Simulation summary

Q: What does DFT-PBEsol give for Ti2WCoSi4 (Pm)?
A: The average Co-site bond length (3 nearest neighbors) is 2.250 Å.